formula; space group; case; theory; E_vac − EF [eV]
Sc5CO5 (100) surface; C2/m; film thickness 4.7 Å; HSEsol; 2.20
La2InGa; P4/mmm; (110) surface, 10.7 Å film; HISS+SOC; 2.95